First-principles data

## famatinite-type Cu₃SbSe₄, substitutional niobium on the antimony site (Nb_Sb), sublattice concentration 1/4
DFT (r2SCAN) results
lattice parameter a: 5.650 Å
c-axis length: 11.23 Å
⟨d_NN⟩ (dopant site, 4-fold coordination): 2.451 Å
volume change per atom: -1.017 %

## Na₂AgAsS₄ [Pmn2₁, #31]
M08-HX results
strong-absorption edge at α = 10 × 10⁴ cm⁻¹: 5.417 eV
reflectance R at λ = 589 nm: 10.32 %
refractive index n (λ = 589 nm): 1.947
refractive index n (λ = 193 nm): 2.155
extinction coefficient at 193 nm: 0.379

## Sr₂In₂O₅, thin film exposing the (100) face, film thickness ~14 Å, plane indexed on the ordered lattice
HISS results
calculated minimum direct energy gap: 3.992 eV

## Y₂VAsO₈ [I4̄m2, #119]
SevenNet-0+D3(BJ) (machine-learned potential) results
volume per atom: 13.5 A^3/atom

## La₂FeSnO₆ [R3̄, #148], substitutional yttrium on the lanthanum site (Y_La), sublattice concentration 1/6
HSE12s results
remark: not the ground state; doubtful
calculated maximum bandgap in the neighbourhood of the Fermi energy: 3.365 eV

## LiBa2RuO6 [Fm-3m], (110) surface, 5.6 Å film
hybrid DFT (HSE06) results
highest spin magnetic moment among all atomic sites: 0.514 μ_B

## RbKAuSb [P21/m], Cs substituting for Rb, 1 in 8
hybrid DFT (HSE06) results
remark: doubtful: it includes the strain energy of another functional's geometry
substitutional energy: 0.02 eV

## Na₂CaSnBr₆ [R3, #146], neutral sodium vacancy (V_Na) (site 1 of 2), 30 atoms/cell
hybrid DFT (HSE06) results
calculated maximum bandgap in the neighbourhood of the Fermi energy: 3.288 eV
calculated energy separation between the highest filled and lowest empty states: 0.773 eV
cell spin magnetic moment: 1 μ_B
highest spin magnetic moment among all atomic sites: 0.294 μ_B

## Ca₆Si₂O [P2₁/c, #14], substitutional strontium on the calcium site (Sr_Ca) (site 1 of 3), sublattice concentration 1/24
DFT (PBEsol) results
substitutional energy: 0.30 eV

## Hf₃Ni₂Si₄ (1 1 0) [C2/m, #12], t_film = 10.7 Å
DFT (r2SCAN) results
surface energy: 1.97 J m⁻²

## Ti5Si [R32], (10-10) surface, 8.6 Å film
hybrid DFT (HSE06) results
E_vac − E_F: 3.28 eV

## RbEuS₂ (112̄0) [R3̄m, #166], t_film = 8.3 Å
HISS results
total magnetic moment per atom: 1.50 Bohr magnetons per atom

## YIr₆Ge₃Si [P6̄m2, #187]
AM05 results
electronic density of states near the Fermi level (within about 0.4 eV): 0.368 states/eV per atom

## TaPt₈ [I4/mmm, #139]
WC results
remark: doubtful: it includes the strain energy of another functional's geometry
formation energy: -0.42 eV atom⁻¹

## Ba2Cd [I4/mmm], (110) surface, 8.9 Å film
DFT (PBEsol) results
E_vac − E_F: 2.59 eV

## Pt₂B [P6₃/mmc, #194], substitutional ruthenium on the platinum site (Ru_Pt), sublattice concentration 1/16
r2SCAN+SOC results
substitutional energy: 0.32 eV

## CaMgIn (1 0 0) [P4/nmm, #129], t_film = 13.4 Å
hybrid DFT (HSE06) results
calculated energy band gap: 0.00 eV

## PtNi₃Si₂ [P4mm, #99]
DFT (PBEsol) results
electronic density of states near the Fermi level (within about 0.4 eV): 0.246 states/eV per atom

## BiI₂Br [P1, #1]
SCAN+rVV10 results
volume per atom: 40.7 A^3/atom

## AuCuSn [P4/nmm]
DFT (r2SCAN) results
calculated energy band gap: 0.00 eV

## ordered GaTe₀.₂₅Se₀.₇₅ [P2₁/m, #11]
rVV10 results
calculated maximum bandgap in the neighbourhood of the Fermi energy: 0.236 eV
calculated energy separation between the highest filled and lowest empty states: 0.236 eV

## SrNiO₃ (101̄0) [P6₃mc, #186], t_film = 18.5 Å
hybrid DFT (HSE06) results
ionization potential: 5.46 eV

## HoFe₂B₂ (1 0 0) [I4/mmm, #139], t_film = 3.6 Å
PBEsol+SOC results
total magnetic moment per atom: 1.42 Bohr magnetons per atom

## TiVO₄ (1 1 0) [Pmma, #51], t_film = 5.3 Å
MACE-MPA-0 (machine-learned potential) results
surface energy: 0.82 J m⁻²